formula; space group; theory; Re εr at 633 nm wavelength; absorptive part ε2 of the complex permittivity for 633 nm light
SrPb2Sb2; R-3m, no. 166; r2SCAN+rVV10; 23; 19